DFT results

[PBEsol] Ti on Hf's site in a stack of monoclinic HfO2(010) between TiN(001) electrodes with 3.7 more O per nm², 3.2 Å from the electrode's outer plane at interface 1, in the monoclinic HfO2, at a site bonded to 6 O, 9.4×10¹³ per cm² (remark: one site in one model; only its sign was checked against measurements): shift of the electron barrier (positive if the effective work function rises) = 0.02 eV
[PBEsol] TiN(111)/orthorhombic Hf0.5Zr0.5O2/TiN(111) heterostructure with one O atom replaced by F, 1.1 Å from the outermost electrode layer at interface 1, site with 3 Ti + 1 Zr nearest neighbours, areal density 6.3×10¹³ cm⁻² (remark: one site in one model; includes another atom's leaving its site; the oxide holds a little charge at the Fermi level; only its sign was checked against measurements): shift of the electron barrier (positive if the effective work function rises) = 0.00 eV
[r2SCAN] an N vacancy in a stack of amorphous ZrO2 between TiN(001) electrodes with 5.2 more O per nm², 4.3 Å inside the electrode from interface 1, at a site bonded to 6 Ti, 8.6×10¹³ per cm² (remark: one site in one model; only its sign was checked against measurements): shift of the electron barrier (positive if the effective work function rises) = 0.02 eV
[r2SCAN] La-substituted Al site in an a-Al2O3 stack with Mo(110) electrodes on both sides and 6.2 more O per square nanometre, 2.4 Å from the outer electrode plane, interface 1, nearest neighbours 5 O, 8.9×10¹³ per cm² (remark: one site in one model; only its sign was checked against measurements): shift of the electron barrier (positive if the effective work function rises) = 0.03 eV
[HSE06] interstitial O in a stack of amorphous SiO2 between Ru(0001) electrodes with 1.1 more O per nm², 1.1 angstrom from the electrode's outer atomic plane at interface no. 2, 10.5×10¹³ per square centimetre (remark: one site in one model; run without spin; only its sign was checked against measurements): shift of the electron barrier (positive if the effective work function rises) = 0.10 eV
[r2SCAN] oxygen vacancy in TiN(001)/a-Al2O3/TiN(001) stack (+5.2 O/nm²), 3-fold Al-coordinated site in a-Al2O3, 3.8 Å from the electrode's outermost plane at interface 2, 8.6×10¹³ cm⁻² (remark: one site in one model; includes a wider rearrangement of the stack; another form of the defect shifts it differently; only its sign was checked against measurements): shift of the electron barrier (positive if the effective work function rises) = -0.80 eV
[LAK] interstitial H in a stack of amorphous HfO2 sandwiched between Ti3AlC(001) electrodes, 0.9 angstrom from the electrode's outer atomic plane at interface no. 1, 7.2×10¹³ per square centimetre (remark: one site in one model; only its sign was checked against measurements): shift of the electron barrier (positive if the effective work function rises) = 0.05 eV
[HSE06] Al in place of Hf in the W(001)/Hf0.5Zr0.5O2 (orthorhombic)/W(001) heterostructure, 3.1 Å into the orthorhombic Hf0.5Zr0.5O2 from the electrode's terminating plane at interface 1, site bound to 6 O atoms, 7.5×10¹³/cm² (remark: one site in one model; another form of the defect shifts it differently; only its sign was checked against measurements): shift of the electron barrier (positive if the effective work function rises) = -0.02 eV
[LAK] oxygen vacancy in TaN(001)/a-HfO2/TaN(001) stack (+4.8 O/nm²), 2.0 Å from the outermost electrode layer at interface 1, site with 2 Hf + 1 Ta nearest neighbours, areal density 8.0×10¹³ cm⁻² (remark: one site in one model; includes another atom's leaving its site; only metastable here; only its sign was checked against measurements): shift of the electron barrier (positive if the effective work function rises) = -0.04 eV
[PBEsol] interstitial H in a stack of amorphous HfO2 and amorphous SiO2 between TiN(001) electrodes with 1.7 more O per nm², 3.2 Å inside the electrode from interface 1 (with the amorphous HfO2), 8.6×10¹³ per cm² (remark: one site in one model; only its sign was checked against measurements): shift of the electron barrier (positive if the effective work function rises) = -0.01 eV